| compound | space group | case | functional | result |
|---|---|---|---|---|
| Pd4Pt2CoAl2 | Cm | - | r2SCAN meta-GGA | net magnetization 0.28 Bohr magnetons per atom |
| Rh5Cu | C2/m | (110) facet, 10.2 Å thick film | r2SCAN meta-GGA | density of states N(E) averaged over approximately EF ± 0.2 eV 1.604 states/eV per atom |
| Mg4Bi3 | I-43d | - | HSE06 hybrid DFT | incompressibility 46 GPa |
| YPt2Ge2 | P4/nmm | - | DFT (PBEsol) | lattice parameter a 4.219 Å; cell parameter along the c axis 10.19 Å |
| Hf4FeSi | P4/mcc | (101) surface, 4.1 Å film | DFT (PBEsol) | surface formation energy 2.13 J m⁻² |
| Ca2Ru2O7 | I41/amd | arsenic-for-ruthenium substitution, 1/8 substitution | r2SCAN meta-GGA | lattice parameter a 7.166 Å; cell parameter along the c axis 10.13 Å; average distance from the dopant site to its 6 nearest neighbors 1.858 Å; per-atom volume change ΔV/V0 -0.864 % |
| LuCu2Si2 | I4/mmm | neutral Cu-on-Si antisite, 25-atom cell | r2SCAN meta-GGA | density of states N(E) averaged over approximately EF ± 0.4 eV 0.270 states/eV per atom |
| CoPtCu | P4mm | - | r2SCAN meta-GGA | calculated band gap 0.00 eV |